DFT results

When Co3Ni5 (Cmmm) is calculated with r2SCAN meta-GGA, the calculated band gap is 0.0 eV.
When Sr4SnN4 (P-1) is calculated with HSE06 hybrid DFT, the calculated band gap is 1.7 eV.
When B1 calcium polonide is calculated with DD-RSH-CAM with spin-orbit coupling, the calculated band gap is 1.6 eV.
When MgInGaO4 (P4122) is calculated with r²SCANh, the calculated band gap is 3.8 eV.